Compound & Space group & Theory & Surface energy σ [J/m^2] \\
\hline
orthorhombic Zr2CuGeSi3(041) surface & #63 & DFT-r2SCAN & 1.66 \\